First-principles data

At the HSE06 level, the aluminum–lithium complex (Al_{Ga}–Li_{Ga}) in wurtzite gallium(III) nitride (charge -1, spin 1/2, about C1 symmetry, nucleus: Ga with 4 N at 1.93 to 1.96 Å, 1.94 Å from the atom with the most spin, the higher in isotropic coupling's size of 2 such) (remark: the isotropic part lacks core polarization) shows a principal ⁶⁹Ga hyperfine value (smallest in size) of -92.6 MHz, a principal ⁶⁹Ga hyperfine value (middle in size) of -93.3 MHz and a principal ⁶⁹Ga hyperfine value (largest in size) of -94.1 MHz.